First-principles data

At the r2SCAN with a full core hole level, an O atom (of a hydroxyl; neighbours In at 2.06 Å (which has 5 O), In at 2.10 Å (6 O); H at 0.988 Å; 0.99 Å from the defect) at interstitial H (charge +1; as a hydroxyl; nearest metals In at 2.6 Å, In at 2.6 Å, Ga at 2.8 Å, Zn at 3.1 Å and In at 3.1 Å) in low-density non-crystalline InGaZnO4 (mass density 5.53 g/cm³) (remark: such values missed their lab check; a learned potential made the glass; includes a lasting rearrangement of the glass) shows a change in oxygen K-edge X-ray absorption onset energy from that of the same atom without the defect of 1.30 eV and an O K-edge XAS centroid shift vs. the same atom in the defect-free structure of 1.13 eV. According to r2SCAN with half a core hole, an O atom (neighbours Ga at 1.94 Å (which has 4 O), Ga at 2.00 Å (4 O), In at 2.16 Å (6 O), In at 2.52 Å (6 O); 1.98 Å from the defect) at an O vacancy (charge 0; the missing O was bonded to 1 In and 2 Ga; nearest metals In at 1.6 Å, Ga at 1.8 Å, Ga at 2.1 Å, In at 2.9 Å and In at 3.6 Å) in amorphous indium gallium zinc oxide with an atomic ratio of In:Ga:Zn = 2:3:1 (remark: such values missed their lab check; a learned potential made the glass) has a change in oxygen K-edge X-ray absorption onset energy from that of the same atom without the defect of -0.02 eV and an O K-edge XAS centroid shift vs. the same atom in the defect-free structure of 0.03 eV. According to r2SCAN with half a core hole, an O atom (of a hydroxyl; neighbours In at 2.13 Å (which has 6 O), In at 2.16 Å (6 O); H at 0.992 Å; 0.99 Å from the defect) at interstitial H (charge +1; as a hydroxyl; nearest metals In at 2.6 Å, In at 2.7 Å, In at 3.0 Å, In at 3.1 Å and In at 3.1 Å) in amorphous In-Zn-O with In:Zn = 2:1 (remark: such values missed their lab check; a learned potential made the glass; includes a lasting rearrangement of the glass) has a change in oxygen K-edge X-ray absorption onset energy from that of the same atom without the defect of 1.83 eV and an O K-edge XAS centroid shift vs. the same atom in the defect-free structure of 1.64 eV.